Computed values

According to hybrid DFT (HSE06), an Ir_In center in GaInO4Zn (space group R3m) (ordered cell, neutral defect) has an interatomic separation r(Ir-O) for the 6 O atoms closest to Ir of 2.09 Å and a force constant k of the Ir–O stretch (6 nearest O atoms) of 7.7 eV/Å².